orthorhombic Al<sub>6</sub>Cu<sub>2</sub>Nb in Fmmm was studied in MACE-MPA-0 (machine-learned potential), where its formation energy from the elements equals -0.15 eV atom⁻¹.

Within HLE17, orthorhombic Au<sub>3</sub>PSe<sub>4</sub> in Pmn2<sub>1</sub> (remark: doubtful: the gap is so narrow that the bands may be inverted) is found to have a m<sub>h</sub>* (harmonic average over directions) of 0.848 m_0.

Within EAM (force field), tetragonal NiAg<sub>8</sub> in I4/mmm is found to have a bulk modulus K of 112 GPa.

Within MACE-MPA-0 (machine-learned potential), CuScSeTe in R3m (-4.5% uniaxial strain along [11-20], other dimensions held) is found to have a strain energy of 12.85 meV atom⁻¹ and a uniaxial normal stress (compression negative) of -3.321 GPa.